CsAgBr2 (R-3m) was studied in PBEsol+D3(BJ) (remark: without LO-TO splitting), where its maximum zone-center phonon frequency (no LO-TO splitting) equals 131 1/cm.